We ran r2SCAN on Li₂HfPd₂ (I4/mmm) and found that its volume-normalized absorption cross section of a small nanosphere in water (400–700 nm) is 27 μm²/μm³ and its volume-normalized absorption cross section of a small nanosphere in water (700–1350 nm) is 6.6 μm²/μm³.
When Sc2Rh3Au3 (Pmmm) is calculated with r2SCAN, the volume-normalized absorption cross section of a small nanosphere in water (400–700 nm) is 9.8 μm²/μm³ and the volume-normalized absorption cross section of a small nanosphere in water (700–1350 nm) is 4.1 μm²/μm³.